{"formula": "amorphous SiO2 with 4.1 OH per nm²", "case": "reaction [C2H2N3]* + Ru(tmm)(CO)3 → [C2H2N3]Ru(tmm)(CO)2* + CO (Ru(tmm)(CO)3 = tricarbonyl(trimethylenemethane)ruthenium) at a full inhibitor layer of 1,2,4-triazole (bound by triazole + OH* → C2H2N3* + H2O; 3.4 per nm²), 1.45 nm² cell, gas at 10 Pa", "xc": "transition-state theory on ωB97M-V//r²SCAN+rVV10", "remark": "not checked against measurements; an unconfirmed saddle; one patch of a glass that a learned potential made; the slab has a lower form; with estimated vibrations", "Arrhenius activation energy for reaction from the adsorbed state (250 °C) [eV]": 1.75, "log10 of the first-order rate constant for reaction of the adsorbed species, in s⁻¹, at 250 °C": -5.0, "log10 of the reverse rate constant in s⁻¹ at 250 °C": 2.5, "log10 of the probability of reaction per gas-surface collision at 250 °C": -17.4}